Computed values

* perovskite NdRhO3 (Pnma), at 600 K: r2SCAN cubic force at classical thermal amplitudes (% of harmonic) 23, percentage of the inverse lifetime of heat-carrying phonons due to four-phonon collisions 14, coherences' conductivity κC as a percentage of total lattice thermal conductivity 13
* CuK3S2 (R-3c, No. 167), for T = 300 K: r2SCAN+rVV10 cubic force at classical thermal amplitudes (% of harmonic) 27, percentage of the inverse lifetime of heat-carrying phonons due to four-phonon collisions 9, coherences' conductivity κC as a percentage of total lattice thermal conductivity 9
* wurtzite-stannite CdCu2GeS4, for T = 300 K: r2SCAN cubic force at classical thermal amplitudes (% of harmonic) 22, percentage of the inverse lifetime of heat-carrying phonons due to four-phonon collisions 16, coherences' conductivity κC as a percentage of total lattice thermal conductivity 3
* Er3NdS6 (P21/m, No. 11), for T = 300 K: r2SCAN cubic force at classical thermal amplitudes (% of harmonic) 17, percentage of the inverse lifetime of heat-carrying phonons due to four-phonon collisions 4, coherences' conductivity κC as a percentage of total lattice thermal conductivity 6
* Sn3GeO8 (Immm), at 600 K: r2SCAN cubic force at classical thermal amplitudes (% of harmonic) 18, percentage of the inverse lifetime of heat-carrying phonons due to four-phonon collisions 7, coherences' conductivity κC as a percentage of total lattice thermal conductivity 5
* Br4Cs2I2Pd (I4/mmm, No. 139), for T = 300 K: r2SCAN+rVV10 cubic force at classical thermal amplitudes (% of harmonic) 24, percentage of the inverse lifetime of heat-carrying phonons due to four-phonon collisions 20, coherences' conductivity κC as a percentage of total lattice thermal conductivity 25
* FeH6Sr2 (Fm-3m, No. 225), for T = 300 K: r2SCAN cubic force at classical thermal amplitudes (% of harmonic) 18, percentage of the inverse lifetime of heat-carrying phonons due to four-phonon collisions 7, coherences' conductivity κC as a percentage of total lattice thermal conductivity 1
* Rb2W3O9(TeO3) (P31c), at 600 K: r2SCAN cubic force at classical thermal amplitudes (% of harmonic) 21, percentage of the inverse lifetime of heat-carrying phonons due to four-phonon collisions 26, coherences' conductivity κC as a percentage of total lattice thermal conductivity 58